Calculated properties

[r2SCAN+rVV10] F-terminated amorphous HfO2 (6.7 F nm⁻²), reaction F* + HfCl4 → Cl* + HfFCl3, surface cell area 1.19 nm² (remark: one patch of a glass that a learned potential made; the saddle may be that of another motion; the slab has a lower form): d_TS(Hf–F) of the bond formed in the reaction = 2.05 Å, d_TS(Cl–Hf) of the bond formed in the reaction = 2.37 Å, d_TS(Hf–Cl) of the bond cleaved in the reaction = 3.73 Å, lower bound on the imaginary frequency of the transition state = 17 1/cm